crystal; space group; system; functional; remark; substitution energy [eV]
beta-indium monoselenide; -; Bi dopant on a Se site (Bi_Se), 1 out of 16; DFT (LDA); doubtful: it includes the strain energy of another functional's geometry; 1.96
AgZr3; P4/mmm; Pd dopant on an Ag site (Pd_Ag), -1% biaxial strain in the (001) plane, 1/8 doping; PET-OMat-S (machine-learned potential); -; -0.86
SeTeW; P-6m2; In dopant on a W site (In_W) (next to 6 Se), 1 out of 8; SevenNet-0 (machine-learned potential); doubtful: it includes the strain energy of another functional's geometry; 1.60
ordered Sn0.5Si0.5O2; P-42_1m; Nb dopant on a Sn site (Nb_Sn), 1 out of 4; MACE-MPA-0 (machine-learned potential); -; -2.19
HfSiO4 (hafnium silicate); F-43m; Ag dopant on a Si site (Ag_Si), 1 out of 4; SevenNet-0 (machine-learned potential); -; 11.67
Be4PdZn; F-43m; In dopant on a Zn site (In_Zn), 1 out of 4; SevenNet-0 (machine-learned potential); -; 1.04
AlIn2P2Sb; I-4m2; Pb dopant on an In site (Pb_In), 1 out of 10; DFT-PBE; doubtful; 1.07
Al3Pt2; P-3m1; Cd dopant on an Al site (Cd_Al) (6-fold site), 1 out of 18; DFT-PBE; -; 1.64
NbReSi; P31m; Al dopant on a Si site (Al_Si) (6-fold site), 1 out of 9; DFT-PBE; -; 0.77
BiCo3InS2; R-3m; Ge dopant on a Bi site (Ge_Bi), 1 out of 4; PET-OMat-S (machine-learned potential); -; -0.33
Ag2Li; P-3m1; Cu dopant on a Li site (Cu_Li), 1 out of 9; PET-OMat-S (machine-learned potential); -; 0.43
MoNbSe4; P-6m2; W dopant on a Mo site (W_Mo), 1 out of 4; r²SCAN+D3(BJ); -; 0.40